Computed values

Compound & Space group & Case & Functional & Remark & log10 of the vacancy concentration per host atom required to trap 50% of the S at 100 °C & log10 of the vacancy concentration per host atom required to trap 50% of the S at 400 °C & log10 of the vacancy concentration per host atom required to trap 50% of the S at 800 °C \\
\hline
WC & P-6m2 & S trapped at a vacancy of W & r²SCAN & not checked against measurements & -74.8 & -41.7 & -26.3 \\